Calculated properties

Experimentally, SnSe2 (P-3m1) has an electron affinity of 5.18 eV (n-type). Calculations on a 2D sheet of 1T-SnSe₂ (space group P3̄m1) (N = 2 layers) with DFT (LDA) yield a CBM depth below vacuum of 5.6 eV. With DFT-r2SCAN, we obtain for the SiO₂ (010) surface (space group Cc) (d_slab = 4.4 Å) an average distance from each atom to its closest neighbor of 1.626 angstrom, a slab thickness between the outermost nuclei of 2.233 angstrom and a shortest interatomic distance d_min of 1.607 angstrom. Calculations on Ti2GeO6 (space group C2) with DFT-PBE yield an avg. distance from Ge to its 4 NNs of 1.761 angstrom and an avg. distance from Ti to its 4 NNs of 1.817 angstrom. With DFT-PBE, we obtain for Pb₃S₂Se (space group Imm2) an enthalpy of formation of -0.6 eV per atom. Calculations on a 2D sheet of BiSb₃Te₆ (space group Cm) (N = 2 layers) with PBE+D3(BJ) yield an average distance from each atom to its closest neighbor of 2.901 angstrom, a z_max − z_min of the atomic positions of 9.771 angstrom and an average spacing between adjacent layers of 6.132 angstrom. Calculations on a sheet of H2NiO2 (space group P-3m1) (2 layers) with LDA+U yield an IP of 3.4 eV. When TlBr (Pm-3m) is measured, the formation enthalpy is -173.2 kJ/mol, or -0.8975 eV/atom (298.15 K). With PET-MAD-S 1.6 (machine-learned potential), we obtain for rock-salt TlBr (space group Fm-3m) an enthalpy of formation of -1.1 eV per atom. With DFT-PBEsol, we obtain for a (110)-oriented surface of HfZrO₄ (hafnium zirconium oxide) (space group I4₁/a) (d_slab = 7.1 Å) an average distance from each atom to its closest neighbor of 2.008 angstrom, a slab thickness between the outermost nuclei of 5.674 angstrom and a shortest interatomic distance d_min of 1.981 angstrom.